First-principles data

(0001)-oriented wurtzite Ga₀.₆₇Sc₀.₃₃N between shorted (110)-oriented tungsten electrodes (8 cation planes thick, ordered alloy with zigzag chains of the rarer cation, bcc W strained to fit the film, single domain) was studied in r2SCAN+rVV10 (remark: not checked against measurements), where its lowest eigenvalue of the in-plane strain tensor of the electrode matched to the film (tension positive) equals -3.7 % and its maximum principal strain of the electrode matched to the film (tensile positive) equals 4.8 %.

GaP (space group F-43m) doped with Si to 1.5×10²¹ cm⁻³ (6.25% substitution of Ga) (periodic array of neutral dopants, at the undoped r2SCAN lattice, no spin-orbit coupling) was studied in LAK on r2SCAN geometries (remark: not checked against measurements), where its number of conduction electrons per impurity atom equals 1.

Within BEEF-vdW on rescaled rev-vdW-DF2 geometries, the S_Si defect 5.4 Å beneath the Sc-terminated (010) surface of ScSi (axes c < a < b) (remark: the same calculation in rev-vdW-DF2 missed its lab check on pure metals; run without spin, though it may be magnetic) is found to have a substitution energy of S for Si (S referenced to gas-phase H₂S minus H₂, Si to solid Si) of -0.36 eV.

Within HSE06, hafnium on the silicon site near the HfO₂/silicon(001) interface (0.4 Å into the amorphous HfO2 from interface 2, the lower (001) face of Si against HfO2, at a site bonded to 2 O + 2 Si) (remark: one site in one model; this method missed its lab check) is found to have a one third of the trace of the 177Hf hyperfine tensor A, atom with the most spin, charge state -1 of 326.2 MHz.

N_O + H near the interface of amorphous Al₂O₃ on amorphous InGaZnO₄ (6.6 Å into the amorphous InGaZnO4 from interface 2) was studied in r2SCAN (remark: one site in one model; includes a wider rearrangement of the stack; an unsure charge correction; the passivant doesn't stay bonded at the defect; its depth differs with its charge; not checked against measurements), where its E_reaction (passivation, H₂ reservoir) at E_F = E_midgap of amorphous InGaZnO₄, negative for exothermic equals -1.66 eV.

the Ia-3 phase of In₂O₃ with molybdenum incorporated at 3.12% of its indium sites (9.5×10²⁰ dopants per cm³) (periodic array of neutral dopants, site beside 6 O, at the undoped r2SCAN lattice, site symmetry -3, no spin-orbit coupling) was studied in r2SCAN (remark: not checked against measurements; another form is close in energy, and other methods may prefer it; dopant states pin the Fermi level, so the carrier count is an estimate), where its total spin moment per impurity equals 2.83 μB, its local magnetic moment of Mo equals 2.35 μB and its spin magnetic moment on the atoms coordinating Mo equals 0.04 μB.

single Nb atom on freestanding 1T-SnS₂ monolayer with one S vacancy in the top S layer was studied in r2SCAN+rVV10 (remark: not checked against measurements; may not be converged; a trap on the path costs more to leave; from below, a trap on the path costs more to leave), where its energy barrier for penetration through the sheet from above, measured from the landing site equals 0.29 eV and its E_a for penetration of the sheet from below, from the landing site equals 1.12 eV.

Within ωB97M-V/SMD//B3LYP-D4 with no outer waters, the aqueous conversion of [Bi(C2H4NO2)(OH)(H2O)3]⁺ (pentagonal pyramidal, singlet, ligand bound by 1 amine N and 1 carboxyl O) to [Bi(C2H4NO2)(OH)(H2O)2]⁺ (square pyramidal, singlet, ligand bound by 1 amine N and 1 carboxyl O) (balanced by liquid water; ligand, in any protonation state: glycinate) (remark: not checked against measurements) is found to have a ΔG⦵ at 25 °C of -4.7 kJ/mol.

Within transition-state theory on PBEsol with r2SCAN+rVV10's prefactor, an isolated Bi adatom on Mo(211) (remark: the same calculation in r2SCAN+rVV10 missed its lab check on barriers) is found to have a k_hop per path along the easiest direction (T = 25 °C) of 130000 s⁻¹, a k_hop per path along the easiest direction (T = 100 °C) of 3.2e+06 s⁻¹, a k_hop per path along the easiest direction (T = 250 °C) of 1.3e+08 s⁻¹ and a k_hop per path along the easiest direction (T = 400 °C) of 9.9e+08 s⁻¹.

Within HSE06 (relaxed in HSE06) + transition-state theory with r2SCAN prefactors, a single N₂ molecule in an interstitial position in amorphous InGaZnO₄ cooled from the melt at 270 K/ps (mean over sites beside voids) (remark: a learned potential made the glass; not checked against measurements; a lower hop is often missed; one hop doesn't show how mobile it is) is found to have a common logarithm of the N₂ jump rate over the lowest barrier, per second, 100 °C, charge state 0 of -13.8, a common logarithm of the N₂ jump rate over the lowest barrier, per second, 250 °C, charge state 0 of -6.3 and a common logarithm of the N₂ jump rate over the lowest barrier, per second, 400 °C, charge state 0 of -2.2.

H₃O⁺-assisted cleavage of the Ga–O bond by HF in water for the GaF₂(H₂O)-OGa(OH)₂(H₂O) cluster model of Ga₂O₃ (3 further explicit waters, etchant at 1 mol/L, its parts already together, an alternative to the lowest path found, a path on which the metal first binds the new group) was studied in ωB97M-V/SMD//B3LYP-D4 (remark: this method missed its lab check; the metal has fewer neighbors than in many solids, so may react far more easily than its film; the metal may hold too few waters; ωB97M-V's barriers on metals are below measured ones; forms with a further bridge, which can be much lower, were left out), where its Gibbs energy of activation at 25 °C taken as the largest increase from the reactants or any preceding minimum equals 49.1 kJ/mol.

Within HSE06-D3(BJ)//r2SCAN+rVV10, the ligand transfer F* + TiCl4 → Cl* + TiFCl3, which hands Cl to a top Ga atom (originally bonded to 5 F) on amorphous GaF₃ model (1.39 nm² cell) (remark: r2SCAN+rVV10 missed its lab check on barriers; a higher saddle may lie on the way; a ligand has nearly transferred in the adsorbed state; a lower path may exist; a more strongly bound state lies off this path; one site of one small amorphous model; the barrier may be largely the molecule's release from another site; the saddle may be that of another motion) is found to have an overall barrier including desorption (largest rise from any state to a later one) of 0.67 eV.